First-principles data

Ag3AuSe3 in #2
functional: r²SCAN
principal EFG component Vzz at the Au site: -34.0 ×10²¹ V/m²
gold electric field gradient (EFG) asymmetry parameter: 0.45
magnitude of the Au quadrupole coupling constant: 450 MHz
position of the highest-frequency peak in the gold NQR spectrum: 232 MHz

Zr3Pt2AuZn3 in P-62m
functional: r²SCAN
principal EFG component Vzz at the Pt site: 38.0 ×10²¹ V/m²
platinum electric field gradient (EFG) asymmetry parameter: 0.00